Calculated properties

We ran PBE0-D3(BJ)//ωB97X-D3(BJ) on the gas-phase ion-pair formation e⁻ + GeMe(NH2)2 → Ge(NH2)2⁺ + CH3⁻ + e⁻ (remark: not checked against measurements) and found that its thermochemical threshold energy at 0 K is 9.71 eV.
When Rh(CH2CHCH2)3 on the (111) surface of rhodium precovered with 5.7 NH species per nm² (1.57 nm² cell) is calculated with RPBE//rev-vdW-DF2 (remark: the same calculation in rev-vdW-DF2 missed its lab check on clean surfaces; it may split as it lands; it binds differently on the clean surface), the change in adsorption energy from the clean surface (positive if weaker) is 0.05 eV.
We ran ωB97M-V/SMD//B3LYP-D4 with no outer waters on the triply charged cation [Mn(NH3)3(H2O)3]³⁺ in water (octahedral, quintet) and found that its intrinsic atomic orbital charge on Mn is 1.70 e, its mean intrinsic atomic orbital charge per ammonia ligand is 0.30 e, its mean intrinsic atomic orbital charge per water ligand is 0.13 e, its intrinsic atomic orbital charge on the most positive H is 0.455 e and its spin population on Mn is 4.01.
We ran r2SCAN+rVV10 on a free-standing (111) film of 2 cation layers cut from polar orthorhombic (Pca21) HfO2 (polar axis c, with 4 H2O taken up on each face and 1 × (H⁺ taken off on the positive face and H⁺ added on the negative face) per 45 Å² cell) (remark: the same calculation in HSE06 missed its lab check; some molecules are loosely bound and turn easily; sensitive to the arrangement of H; the k-mesh can miss a band edge) and found that its ionisation energy (from the bulk band edge, polarization's positive face) is 6.13 eV and its ionisation energy (from the bulk band edge, polarization's negative face) is 5.10 eV.
When aqueous germanium–hydrogen bond oxidation in the GeH(SiH3)F–H cluster model of SiGe with HO2⁻ as the oxidizing agent (3 further explicit waters, etchant at 1 mol/L, multistep oxidation) is calculated with PBE0-D3(BJ)/SMD//B3LYP-D4 (remark: this method missed its lab check; ωB97M-V's barriers for Ge and SiGe are far above those from measured etch rates), the Gibbs energy barrier at 25 °C (largest rise from the reactants or any minimum reached first) is 101.3 kJ/mol and the log10 of the Eyring rate per bond in s⁻¹ (25 °C, 1 mol/L of etchant) is -5.0.
We ran ωB97M-V//ωB97X-D3(BJ) on the gas-phase dissociation Ir(MeCp)(chd)⁻ (rearranged) → Ir(chd)⁻ + MeCp (chd: 1,3-cyclohexadiene) (remark: not checked against measurements; the ion is at best metastable) and found that its dissociation energy at 0 K is 4.06 eV.
When the aqueous [SiH2(BH3)(SiH2OH)]⁻ → [SiH3(BH3)]⁻ conversion by H2O with release of SiH2(OH)2 (undissociated molecules at 1 mol/L in pure water, no explicit solvent) is calculated with LC-ωPBE-D3(BJ)/SMD//B3LYP-D4 (remark: checked against only a few measurements), the Gibbs energy of reaction at 25 °C is -100.8 kJ/mol.
We ran DFT-PBEsol on perovskite CaTiO3 with 6 Ti replaced by Sn in a supercell of 8 formula units (one quasi-random cell, stress-free, space group P21) (remark: not checked against measurements) and found that its lowest zone-center optical phonon (40-atom cell, no LO-TO splitting) is 82 cm-1 and its highest zone-center optical phonon (40-atom cell, no LO-TO splitting) is 739 cm-1.
We ran DFT-PBEsol on tetragonal (P42/nmc) Hf0.5Zr0.5O2 with Sc on 6.25% of the cation sites and compensating vacancies on 1.56% of the O sites (clamped to the polar phase's (111) plane at +3% biaxial strain, in its own lowest orientation, one quasi-random Hf15Zr15Sc2O63 cell) (remark: the same calculation in r2SCAN+rVV10 missed its lab check; the tetragonal cell is distorted, and is tetragonal only on average) and found that its mean static permittivity (at fixed strain) is 29.3, its static permittivity normal to the film (at fixed strain, with its fourfold axis at about 55° to the film's normal) is 24.6, its lowest principal static permittivity (at fixed strain) is 21.7, its middle principal static permittivity (at fixed strain) is 28.2 and its highest principal static permittivity (at fixed strain) is 37.9.
When the Cd(OH)4²⁻ ion in water solution (tetrahedral, singlet) is calculated with ωB97M-V/SMD//B3LYP-D4 with 12 explicit outer waters, the mean total intrinsic atomic orbital charge on the outer waters is -0.89 e.
We ran DFT-HSE06 on substitutional Sb on the Ga site in gallium nitride (GaN) (charge +2) and found that its on-site force constant of Sb (softest direction) is 32.1 eV/Å², its on-site force constant of Sb (intermediate direction) is 34.8 eV/Å² and its on-site force constant of Sb (stiffest direction) is 34.8 eV/Å².
When a surface Ru atom (bonded to 2 H and 9 Ru; level with the adsorbate-free surface's top heavy atom) beside reacted H2 (split into 2 × H (on Ru)) on bare Ru(0001) slab (coverage 0.99 per nm²) is calculated with r2SCAN+rVV10 (remark: other products may be lower), the bond length Ru-H is 1.89 Å, the shortest bond length Ru-Ru is 2.61 Å and the longest bond length Ru-Ru is 2.74 Å.